Calculated properties

monoclinic SeTe (#12), biaxially strained by -1% in the (001) plane by r2SCAN+D3(BJ) => density of states within about 0.2 eV of the Fermi level 0.260 states/eV per atom, mean Fermi velocity 8.114 10⁵ m/s, energy relative to the unstrained cell 1.138 meV/atom, mean in-plane stress, positive in tension -0.638 GPa